Compound; Case; Method; Spin density integrated over the atom's Voronoi cell [electrons]
4H-SiC; Mn-on-Si substitution (Mn_{Si}), 4H polytype, charge -1, spin 2, on the quasi-cubic site of Si, about Cs symmetry, nucleus: Si with 4 C at 1.87 to 1.91 Å, 3.1 Å from the atom with the most spin, mean of 3 alike; DD-PBE0 on HSE06 geometries; 0.019